Relaxed structures from a DFT study of Sc on Al's site next to interstitial N in AlN (P63mc)

They can include metastable forms, forms that only their symmetry keeps from distorting, and reference structures, such as a clean host or a free molecule. Many lattices were held, and may come from another functional. Learned potentials proposed many of the starting structures, and made any amorphous part.

A supercell with the defect (79 Al, 81 N and 1 Sc atoms, charge -3), relaxed in r2SCAN:
161
Lattice="-12.4285 0 0 6.2142 -5.3817 9.9579 -1.5536 13.4542 0" pbc="T T T"
Al -9.317 1.794 0.009
Al -7.768 4.507 0.015
Al -1.545 4.51 0.007
Al -6.23 7.17 0.014
Al -3.076 7.175 0.01
Al -4.667 9.863 0.007
Al -12.413 12.541 0.009
Al -9.336 12.541 0.016
Al -12.273 7.209 0.149
Al -9.425 7.236 0.167
Al -10.827 9.724 0.156
N -10.829 8.057 1.167
N -1.698 9.957 1.845
N -4.673 -0.922 1.889
N -1.577 -0.868 1.894
N -10.912 -0.812 1.914
N -7.729 -0.79 1.909
N -9.319 1.819 1.911
N -6.179 1.79 1.885
N -3.128 1.759 1.882
N -0.016 1.827 1.896
N -7.703 4.411 1.911
N -1.62 4.398 1.902
N -10.855 4.493 1.882
N -4.651 4.473 1.903
N -6.145 7.156 1.91
N -3.148 7.174 1.91
N -7.778 9.842 1.881
N -4.697 9.861 1.905
N -0.223 6.87 1.99
N -10.743 10.228 2.005
N -9.026 6.993 2.074
Al -10.844 6.416 2.366
Al -9.435 8.876 2.366
Sc 0.082 8.92 2.365
Al -4.665 0.859 2.478
Al -1.557 0.912 2.479
Al -10.895 0.958 2.493
Al -7.744 0.957 2.493
Al -3.133 3.532 2.49
Al -9.314 3.628 2.487
Al -6.176 3.552 2.494
Al 0.003 3.64 2.472
Al -4.645 6.269 2.501
Al -6.25 8.947 2.484
Al -3.134 8.973 2.485
Al -7.809 11.63 2.469
Al -4.668 11.651 2.475
Al -1.571 11.691 2.482
Al -7.588 6.168 2.58
Al -1.703 6.164 2.559
Al -10.864 11.872 2.562
N -6.228 -1.798 4.378
N -3.104 -1.797 4.378
N -0.005 -1.778 4.395
N -7.758 0.926 4.394
N -4.662 0.878 4.376
N -1.552 0.902 4.378
N 1.546 0.928 4.397
N -9.313 3.598 4.392
N -6.195 3.572 4.39
N -3.117 3.565 4.388
N -0.001 3.599 4.378
N -4.652 6.268 4.402
N 1.553 6.292 4.362
N -9.335 8.965 4.363
N -6.218 8.959 4.395
N -3.115 8.967 4.398
N -9.325 -1.708 4.461
N -7.692 6.235 4.472
N -1.61 6.247 4.452
N -0.005 8.975 4.507
Al 1.555 4.516 4.947
Al -9.305 7.165 4.899
Al -0.007 7.157 4.948
Al -7.795 9.849 4.947
Al 1.564 9.893 4.941
Al -7.753 -0.866 5.002
Al -4.668 -0.919 4.961
Al -1.559 -0.889 4.98
Al 1.536 -0.864 5.003
Al -9.319 1.809 4.986
Al -6.199 1.793 4.992
Al -3.111 1.777 4.976
Al -0.008 1.814 4.983
Al -7.75 4.459 5.009
Al -4.657 4.478 4.995
Al -1.561 4.466 4.99
Al -6.186 7.172 5.018
Al -3.12 7.176 5.014
Al -4.668 9.864 4.976
Al -1.556 9.871 4.985
N -4.659 -0.922 6.844
N -3.106 1.785 6.848
N -9.318 7.175 6.847
N -6.212 -3.591 6.864
N -3.108 -3.587 6.876
N -0.018 -3.574 6.891
N 3.119 -3.567 6.872
N -7.751 -0.878 6.893
N -1.56 -0.886 6.878
N 1.541 -0.883 6.896
N -6.202 1.798 6.87
N -0.006 1.796 6.88
N 3.112 1.791 6.881
N -7.773 4.474 6.888
N -4.661 4.478 6.875
N -1.541 4.478 6.864
N 1.554 4.483 6.86
N -6.194 7.178 6.905
N -3.117 7.177 6.904
N -0.004 7.161 6.876
Al 1.559 6.28 7.445
Al 0.004 8.97 7.419
Al 3.106 8.966 7.441
Al -6.209 -1.796 7.469
Al -3.107 -1.792 7.47
Al -0.01 -1.783 7.479
Al 3.113 -1.78 7.46
Al -7.743 0.916 7.511
Al -4.652 0.879 7.459
Al -1.573 0.911 7.509
Al 1.552 0.909 7.484
Al -6.214 3.588 7.508
Al -3.097 3.579 7.464
Al 0.002 3.59 7.472
Al 3.1 3.586 7.47
Al -7.768 6.283 7.451
Al -4.657 6.253 7.525
Al -1.555 6.27 7.467
Al -6.214 8.971 7.476
Al -3.114 8.969 7.482
N 1.556 -4.484 9.341
N -4.636 0.806 9.287
N -3.024 3.613 9.289
N -7.778 6.312 9.35
N -4.658 -4.48 9.373
N -1.554 -4.485 9.374
N 4.658 -4.48 9.352
N -6.218 -1.806 9.364
N -3.089 -1.81 9.364
N 0.003 -1.789 9.371
N 3.108 -1.787 9.36
N -1.565 0.906 9.388
N 1.56 0.902 9.374
N 4.686 0.911 9.381
N -6.283 3.631 9.357
N 0.016 3.584 9.364
N 3.08 3.585 9.358
N -4.658 6.256 9.395
N -1.55 6.288 9.368
N 1.556 6.279 9.358
Al 0.005 -3.589 9.943
Al 3.104 -3.584 9.935
Al -4.651 -0.906 9.949
Al -1.547 4.48 9.947
Al 4.623 4.512 9.93
Al -0.003 7.175 9.944
Al -6.218 -3.586 9.956
Al 1.559 -0.89 9.955
Al 3.103 7.185 9.95
